Simulation summary

LiNaNb<sub>2</sub>S<sub>4</sub> in No. 164 by PET-OMat-S (machine-learned potential) => formation energy -1.27 eV per atom
AgCd2GaS2Se2 in Cm by r2SCAN+rVV10 (remark: doubtful: it includes the strain energy of another functional's geometry) => formation energy -0.60 eV per atom
Sr4AuCd3 in Pmm2 by SevenNet-0 (machine-learned potential) => formation energy -0.44 eV per atom
Cd<sub>2</sub>OSe in No. 115 by HSE06 hybrid DFT => formation energy -0.82 eV per atom